First-principles data

According to HSE06, the (100) surface of Cd4HgSSe4 (space group Imm2) (4.3 Å film) has a calculated smallest valence-to-conduction band gap at the same k-point of 2.458 eV.
According to PBEsol, the point defect Si(As) (site 1 of 4) in In7GaAs4Sb4 (space group Pm) (sublattice concentration 1/8) has a substitution energy of 0.9 eV.
According to HSE06, the (11-20) facet of InGa2AlP4 (indium gallium aluminum phosphide) (space group P3m1) (d_slab = 3.9 Å) has a calculated smallest valence-to-conduction band gap at the same k-point of 2.882 eV.
At the PET-OMat-S (machine-learned potential) level, the point defect Pt(Ni) in intermetallic Sc3NiAu2 (space group P4/mmm) (sublattice concentration 1/4) shows a substitution energy of -1.5 eV.